Calculated properties

Calculations on AlNiNbTa (F4̄3m) with r²SCAN yield a ρ of 9.679 g/cm3, a mean nearest-neighbour distance of 2.716 Å, a cell parameter a of 6.272 Å and an average Nb-site bond length (8 nearest neighbors) of 2.716 Å.